Computed values

InCu2Se2S (Cc, No. 9), (0 1 0) surface, 5.9 Å thick by HSE06 (remark: doubtful: it includes the strain energy of another functional's geometry) => surface energy 0.47 J m-2
NiAu4 (I4/m) by PBEsol => min. optical phonon freq. at Γ (imag. as negative) 70.27 cm^-1
zinc aluminate spinel (Fd-3m, No. 227), Re_Zn, on 1 of 8 sublattice sites by r2SCAN (remark: doubtful: a missing or small moment may come from starting with too little spin, or none) => total magnetization of the cell 0.925 Bohr magnetons, largest local spin magnetic moment μ_spin 0.652 Bohr magnetons
ordered HfS1.6Se0.4 (C2/m, No. 12) by rVV10 => formation enthalpy -1.61 eV atom⁻¹
V3SrO8 (C2/m, No. 12) by rev-vdW-DF2+SOC => net magnetic moment μ 0.08 Bohr magnetons per atom
ZnMgSr (P4/nmm, No. 129), (1 0 0) surface, 9.0 Å thick by r2SCAN => mean nearest-neighbour distance 2.963 Å, distance between the top and bottom atomic planes of the slab 6.870 Å, minimum atomic pair distance r_min 2.799 Å
AlCu6Ni (P4/mmm, No. 123), Ag_Cu (next to 2 Al, 8 Cu and 2 Ni), on 1 of 24 sublattice sites by MACE-MPA-0 (machine-learned potential) => substitutional energy 0.58 eV
MnZn3La2Ge4 (P-4m2, No. 115), H_i⁰, 30 atoms per supercell by r2SCAN+rVV10 => average DOS within approximately ±0.4 eV of the Fermi level 0.322 states/eV per atom, spin polarization around the Fermi energy -32.81 %, total magnetization of the cell 10.83 Bohr magnetons, largest local spin magnetic moment μ_spin 3.811 Bohr magnetons
ZnTlLiSe2 (P3m1, No. 156) by OFR2 => calculated largest energy gap near the Fermi level 0.928 eV, calculated HOMO-LUMO gap 0.928 eV
Bi2Ag9Y (C2/m, No. 12), Y_Ag⁰ (site 1 of 3), 36 atoms per supercell by PBEsol => average DOS within approximately ±0.4 eV of the Fermi level 0.432 states/eV per atom
chalcopyrite cadmium germanium arsenide, Zr_Cd, on 1 of 8 sublattice sites by TASK => total magnetization of the cell 1.926 Bohr magnetons, largest local spin magnetic moment μ_spin 0.837 Bohr magnetons
PtCo5Al6 (Cmmm) by r2SCAN (remark: doubtful: it includes the strain energy of another functional's geometry) => formation enthalpy -0.65 eV atom⁻¹
r-Al2Ti, Ni_Ti, on 1 of 8 sublattice sites by HSE06 => average DOS within approximately ±0.4 eV of the Fermi level 0.319 states/eV per atom
Nb2Ta (Cmmm, No. 65), (0 1 0) surface, 6.9 Å thick by r2SCAN+SOC => surface energy 2.45 J m-2
MgAuO2 (Cmmm) by MS0 => cell volume per atom 11.9 Å³/atom
PdMnP (P4/nmm, No. 129), (1 0 0) surface, 3.6 Å thick by HSE06 (remark: doubtful) => workfunction 4.09 eV